Simulation summary

Calculations on He bound to the Si vacancy in dinickel silicide [Pnma, #62] (helium with 10 Ni in its first coordination shell) with RPBE on rescaled r2SCAN geometries (remark: not checked against measurements) yield a binding energy of interstitial He to the vacancy (positive if they attract, without zero-point energy) of 2.47 eV and a binding energy of interstitial He to the vacancy (positive if they attract, with zero-point energy from r2SCAN) of 2.52 eV.